Formula  Symmetry  System  Method  Remark  Result
calcium zirconium borate  R-3  -  r2SCAN  -  E_f -3.17 eV atom⁻¹
Ga2SiO5  P-1  -  r2SCAN  -  self-trapped hole (STH) binding energy 0.72 eV; position of the hole polaron level relative to the valence band edge 2.08 eV
vanadium rhenium silicide VRe2Si2  P4/mmm  -  r2SCAN  the magnetic order is undecided  maximum on-site magnetic moment 0.07 Bohr magnetons; volume magnetization μ0M 0.01 T; absolute DOS spin polarization at EF 17 %; magnetic energy difference ΔE = E_other − EFM (lowest-energy other order) 0.0 meV per magnetic atom
intermetallic Ba2CaPd2 (21-31) surface  R-3  -  r2SCAN  -  electron work function 2.23 eV
InSnF7  P-1  -  r2SCAN+rVV10  -  density 5.28 g/cm^3; energy of cohesion 4.11 eV atom⁻¹
neodymium nickel iridium phosphide Nd2Ni3IrP4  P-4m2  (001) surface  r2SCAN  on the Nd side of (001), nearest to Nd  adsorption energy ΔE_ads of CH4 dissociated into neighboring fragments, calculated with r2SCAN -0.03 eV
lutetium indium selenide Lu3InSe5  P21/m  -  r2SCAN+rVV10  -  theoretical minimum vertical gap between the valence and conduction bands 1.25 eV
barium zinc bismuth nitride Ba2ZnBiN  P21/m  (001) surface  r2SCAN+rVV10  -  valence band maximum below the vacuum level 2.40 eV
silicon–germanium with 30% germanium content, doped with gallium to 10^19.25 atoms/cm³ and phosphorus to 10^16 atoms/cm³ and annealed at 625 °C following growth at 900 °C in a hydrogen ambient of 10^0 bar  -  -  VASP (PBEsol with hybrid band edges)  -  log10 of the p-type carrier density in 1/cm³ 19.25; acceptor level measured from the valence-band edge 0.0326 eV; common logarithm of the solubility per cubic centimeter 19.95; supersaturation in energy terms -0.326 eV
F on a threefold site next to Sn and Y in ZrO2 at a relative chemical potential Δμ(O) of −3 eV  -  -  VASP (HSE06 single points, Freysoldt)  -  thermal ionization energy of the first trapped electron 0.744 eV; relaxation energy (1st e⁻) 1.14 eV; optical ionisation energy of the first captured electron 1.89 eV; E_bind 0.445 eV
MoC–HfO2–SiO2 heterostructure with 2.5 nm of HfO2, 0.7 nm of SiO2, an oxygen plane hosting 3 N and a contact plane hosting 4 Al  -  -  PBE  -  separation work 6.02 J/m2
lanthanum platinum boride LaPt4B  P6/mmm  (10-11) surface  r2SCAN+rVV10  -  surface formation energy 1.84 J/m2